With HSE06, we obtain for the RuRhNi₂(1 0 0) surface in No. 119 (3.6 Å film) a density of states within about 0.2 eV of the Fermi energy of 0.750 states/eV per atom.

With HSEsol, we obtain for a Co atom occupying a Fe lattice site (CoFe) (8-fold site) in Fe₅Ge₃ in No. 193 (1 in 20) (remark: doubtful: the cells may differ in a second way, such as a distortion that only some of them made, so their differences needn't come from the stated change) a net spin magnetic moment per cell of 49.96 Bohr magnetons.

With r²SCAN, we obtain for Cr2Pt6B in Fm-3m (remark: doubtful) a density of states within about 0.2 eV of the Fermi energy of 0.792 states/eV per atom.

With r2SCAN+rVV10, we obtain for In₈N₅As₃ in No. 156 a density of states within about 0.4 eV of the Fermi energy of 0.086 states/eV per atom.

Calculations on a Fe atom occupying a Co lattice site (FeCo) in CoPtGe₂ in No. 11 (1 in 8) with r²SCAN yield a substitution energy E_sub of 0.73 eV.

Calculations on a neutral vacant Al site (VAl) in Sr₂MoAlO₆ in No. 225 (40-atom cell, from the pure elements) with TM (remark: doubtful: it includes the strain energy of another functional's geometry) yield a formation enthalpy of 5.51 eV.

With PBEsol, we obtain for the (100) surface of In5As4Sb in Imm2 (6.6 Å film) an E_surf of 0.55 J/m².

Calculations on YbCuSb in P63/mmc with BEEF-vdW (remark: doubtful) yield a density of states within about 0.4 eV of the Fermi energy of 0.096 states/eV per atom.

Calculations on a Re atom occupying a Ti lattice site (ReTi) (site 1 of 2) in TiAl₃ in No. 139 (25% Re) with MS-B86bl yield a density of states within about 0.4 eV of the Fermi energy of 0.446 states/eV per atom.

Calculations on Hg substituting for Zn (site 1 of 5) in MgZn5SeTe5 in P1 (1 in 10) with PBEsol yield a substitution energy E_sub of 0.64 eV.

Calculations on Sc₉NbGe₆ in No. 1 (middle pair) with PET-MAD-S 1.6 (machine-learned potential) yield an E(pair) − E(isolated defects) of 0.166 eV.

With PBEsol+DMFT, we obtain for Ni₅Ge in No. 12 a largest screened d-shell local moment in the paramagnetic phase of 0.197 Bohr magnetons, a largest equal-time local magnetic moment of any d shell of 1.020 Bohr magnetons and a QP mass enhancement of 1.770.